| Formula | Space group | System | Theory | Remark | Result |
|---|---|---|---|---|---|
| AbC AcB-stacked antiparallel heterobilayer of CdCl2 on HfSe2 | - | registry given bottom first, anions in caps, strained to a shared lattice constant a | HSE06 on r2SCAN+rVV10 geometries | not checked against measurements | calculated energy gap 1.36 eV |
| α-AlF3(01-12), five-coordinated site | - | ligand transfer F* + SiCl4 → Cl* + SiFCl3, which hands Cl to a top Al atom (originally bonded to 5 F), cell area 1.92 nm² | ωB97M-V//r2SCAN+rVV10 | not checked against measurements | lowest bound-state energy found, referenced to the separated reactants -1.36 eV |
| amorphous GaZnO_x (Ga/Zn = 5/1) | - | O atom (bonded to 2 Ga and 2 Zn; 3.36 Å from the defect) at interstitial H (charge -1; as a hydroxyl; nearest metals Ga at 2.4 Å, Ga at 2.6 Å, Zn at 2.6 Å, Ga at 2.7 Å and Zn at 2.9 Å) | LAK on r2SCAN geometries | such values missed their lab check; a learned potential made the glass; metals trap two of the electrons; includes a lasting rearrangement of the glass; the sign means little, as η is near 1 | ¹⁷O quadrupolar coupling constant C_Q -2.79 MHz |
| OH-terminated m-HfO2(-111) (terminal OH: 2.3 nm⁻², bridging OH: 2.3 nm⁻²) | - | C atom (in C8H10O2Ru; bonded to O and Ru; one of 2 alike) of the adsorbed product of the step Ru(dmbd)(CO)3 → Ru(dmbd)(CO)2* + CO (dmbd = 2,3-dimethylbutadiene), adsorbed at an areal density of 0.76/nm² | r2SCAN ΔSCF on r2SCAN+rVV10 geometries | its lab check passed, but had no case like this; the product may have lower forms | C 1s core-level binding energy (CLBE, from the surface's pre-adsorption vacuum level, aligned to one measured peak) 291.88 eV |
| α-cristobalite SiO2(101) with 4.9 single silanols per nm² | - | reaction O-Si(SiCl3)Cl2* + glycol → O-Si(SiCl3)Cl(OCH2CH2OH)* + HCl (co-reactant's ligand exchange; following O-H* + Si2Cl6 → O-Si(SiCl3)Cl2* + HCl; the grafted Si is bonded to one O of the surface; SiCl3 = trichlorosilyl), 1.63 nm² cell | HSE06-D3(BJ)//r2SCAN+rVV10 | - | calculated energy gap of the unreacted thin slab including surface states 6.80 eV; E_HOMO (slab, vs. vacuum, before reaction) -8.32 eV; lowest unoccupied energy level of the starting slab with respect to vacuum -1.52 eV; calculated thin-slab Eg at the TS including surface states 6.29 eV; calculated electronic gap of the thin slab model with its surface states following the reaction and release of any volatile product 6.65 eV; top of the slab's occupied states referenced to vacuum after the step once any gaseous product has left -7.83 eV |
| wurtzite Al0.75Sc0.25N with C and O substituting for 2.08% and 2.08% of the anions, respectively | - | zero external stress, single Al36Sc12CN46O SQS cell, lowest-lying free (unconstrained) switching path found, 48-f.u. cell | r2SCAN+rVV10 | - | volume per cation site at the transition state 22.68 Å³; transition-state c/a ratio 1.528; calculated energy gap (at the transition state) 2.94 eV |
| reaction in which HF2⁻, accompanied by NH4⁺, splits the Si–N bond of the silicon nitride model fragment Si(NH2)2F-NHSiH3 in an aqueous medium | - | associative reaction path, 1 M etchant as a preformed complex, 3 added explicit waters | ωB97M-V/SMD//B3LYP-D4 | this method missed its lab check | ΔEel(separated reactants → reactant complex) -48.6 kJ/mol; ΔE_elec of TS1 (Si-F formation) vs. separated reactants -44.6 kJ/mol; relative electronic energy of TS3 (Si–O bond forming, separated reactants = 0) -77.5 kJ/mol |
| SiIOCH(CH3)2(ads) on Ti5Si3(0001) with Si/Ti termination | - | - | optB88-vdW//rev-vdW-DF2 | the same calculation in rev-vdW-DF2 missed its lab check; the program warned about an electronic state | ΔE_form against gas-phase CH4, H2O, SiH4, HI and H2 -2.09 eV |
| VC | Fm-3m | O_i defect, energetically most favorable site, O from gaseous O2 dislodges C and takes its place, 6 V and 1 C around O, host C moved off regular sites | r²SCAN | not checked against measurements; run without spin, though r2SCAN would give the crystal moments | solution energy E_sol excluding zero-point energy 0.23 eV; zero-point-corrected energy of solution ΔE_sol 0.24 eV |
| ordered Hf0.5Zr0.5O2 | Pc | W_Hf–Sr_Hf complex, chemically ordered alloy, most stable configuration at every charge state | HSE | the supercell may bias an open shell's anisotropy; not checked against measurements | biaxial strain coefficient of the formation energy ((001) plane, tensile strain positive) in charge state -1, Fermi energy at the valence-band maximum -154 meV/%; strain coefficient of the formation energy for uniaxial stress along [100], tension positive, charge state q = -1, EF = VBM -20 meV/% |
| adsorbate-free Rh(111) | - | surface Rh atom (bonded to 9 Rh, and to W of the adsorbate; 0.2 Å above the adsorbate-free surface's top heavy atom) beside intact adsorbed WCl6, adsorbed at an areal density of 1.01/nm² | r2SCAN ΔSCF on r2SCAN+rVV10 geometries | its lab check passed, but had no case like this; at best metastable, as a reacted form is lower | EB(Rh 3d5/2) (EF = 0, calibrated to one experimental line) 306.87 eV; Rh 3d5/2 binding energy shift relative to the substrate peak -0.35 eV; Rh 3d5/2 BE shift from the substrate line (initial-state part only) -0.63 eV; ΔBE_final(Rh 3d5/2) vs. substrate peak 0.28 eV |
| amorphous 3:2:1 indium-gallium-zinc oxide | - | Zn atom (bonded to 5 O; 3.76 Å from the defect) at an O vacancy holding one H (charge +1; as H on metal; the missing O was bonded to 1 In, 1 Ga and 2 Zn; nearest metals Ga at 1.9 Å, Zn at 2.3 Å, In at 2.5 Å, Zn at 2.6 Å and Ga at 3.2 Å) | r²SCAN | such values missed their lab check; a learned potential made the glass; includes a lasting rearrangement of the glass | ⁶⁷Zn quadrupolar coupling constant C_Q -8.1 MHz; quadrupolar asymmetry parameter ηQ 0.71 |